Computed values

AgSb (space group P21/m, monoclinic) was studied in GGA-PBEsol, where its mean distance from the Sb site to its 13 nearest neighbours equals 3.284 Å.